DFT results

Within r²SCAN ΔSCF on r²SCAN+rVV10 geometries, a Cl atom (bonded to Hf; accepting an H bond from O) of intact adsorbed HfCp2Cl2 on (-111)-oriented monoclinic HfO2 after surface hydroxylation (2.3 × 10¹⁴ terminal and 2.3 × 10¹⁴ bridging OH groups/cm²) (coverage 0.76 per nm²) (remark: its lab check passed, but had no case like this) is found to have a core-level Cl 2p3/2 binding energy (from the vacuum level of the adsorbate-free surface, calibrated to one measured line) of 203.27 eV.
A surface Cl atom (bonded to Ti of the adsorbate; 2.8 Å above the adsorbate-free surface's top heavy atom) beside reacted TiI4 (split into ClI3Ti (with Cl from the slab, with no bond to the surface) and I (on Si)) on Si(100)-(2×1):Cl with Cl–Si–Si–Cl dimers (coverage 0.85 per nm²) was studied in HSE06 ΔSCF on r²SCAN+rVV10 geometries (remark: its lab check passed, but had no case like this; other products may be lower), where its core-level Cl 2p3/2 binding energy (from the vacuum level of the adsorbate-free surface, calibrated to one measured line) equals 204.61 eV.
A Cl atom (bonded to 3 Co of the surface; one of 2 alike) of the adsorbed product of the step TiCl3* → TiCl2* + Cl* (earlier: TiCl4 dissociates at its bond to Cl) on bare Co(0001) (coverage 1.19 per nm²) was studied in PBEsol ΔSCF on r²SCAN+rVV10 geometries (remark: its lab check passed, but had no case like this; the product may have lower forms), where its core-level Cl 2p3/2 binding energy (from the Fermi level, calibrated to one measured line) equals 198.68 eV.
A Cl atom (bonded to W) of intact adsorbed WOCl4 on uncovered (111) face of iridium (coverage 0.98 per nm²) was studied in PBEsol ΔSCF on r²SCAN+rVV10 geometries (remark: its lab check passed, but had no case like this; partly dissociated, with a bond stretched by over 18%; at best metastable, as a reacted form is lower; a charge-transfer final state, so the main line may lie higher), where its core-level Cl 2p3/2 binding energy (from the Fermi level, calibrated to one measured line) equals 198.14 eV.